Computed values

crystal & symmetry & case & functional & remark & dislocation binding energy with the Fermi level at the middle of the band gap, positive if attractive, defect charge +1 in the bulk and 0 at the dislocation core [eV] & dislocation binding energy of the defect with charge 0, positive if attractive [eV] \\
\hline
cubic Si & Fd-3m, no. 227 & interstitial Co at the Frank partial of interstitial type, Burgers vector 1/3⟨111⟩, line along ⟨110⟩, fault plane (111), core structure: 5/7 ring, with every atom fourfold, one defect per 15.4 Å of line & DFT-r2SCAN & this method missed its lab check & 0.84 & 1.00 \\